First-principles data

According to r2SCAN molecular dynamics, the recoil ejection of Al from the surface of bare α-Al2O3(1-102) (kick along the outward normal to the Al atom, which has 5 Al-O bonds to the surface and lies 0.41 Å below the highest atom, 1.22 nm² cell at 0 K, one trajectory after a recoil of 19.8 eV) has a local magnetic moment in the atomic spheres of the Al at 4.59 fs of 0.00 Bohr magnetons, a local magnetic moment in the atomic spheres of the Al at 9.53 fs of 0.00 Bohr magnetons, a local magnetic moment in the atomic spheres of the Al at 14.11 fs of 0.23 Bohr magnetons, a local magnetic moment in the atomic spheres of the Al at 20.33 fs of 0.22 Bohr magnetons, a local magnetic moment in the atomic spheres of the Al at 27.47 fs of 0.00 Bohr magnetons and a local magnetic moment in the atomic spheres of the Al at 33.87 fs of 0.00 Bohr magnetons.